Calculated properties

r2SCAN meta-GGA run on K2Pd [P6/mmm] finished: DOS within ~0.2 eV of EF = 0.332 states/eV per atom, Fermi velocity averaged over the Fermi surface = 6.744 10⁵ m/s, G_VRH = 2.71 GPa, Young's modulus (Voigt–Reuss–Hill average) = 7.72 GPa, elastic modulus C11 = 26.08 GPa, elastic modulus C12 = 24.14 GPa
MS0 run on hexagonal Pd2Si3 [P63/mmc, No. 194], at the lattice parameters of Pd2Ge3 finished: DOS within ~0.2 eV of EF = 0.293 states/eV per atom
MS1 run on tetragonal Pt5AuP [P4/mmm, No. 123] finished: DOS within ~0.2 eV of EF = 0.669 states/eV per atom
r2SCAN meta-GGA run on tetragonal Co3CuAl4 [P4/mmm, No. 123], +1.2% uniaxial strain parallel to [100] finished: DOS within ~0.2 eV of EF = 0.375 states/eV per atom, ΔE vs. the undeformed cell = 1.180 meV/atom, σ_uniaxial (tensile > 0) = 2.680 GPa